Simulation summary

| Formula | Symmetry | Theory | Volume [Å³ per atom] |
|---|---|---|---|
| Fe2Ag3Ge | No. 194 | SevenNet-l3i5 (machine-learned potential) | 17 |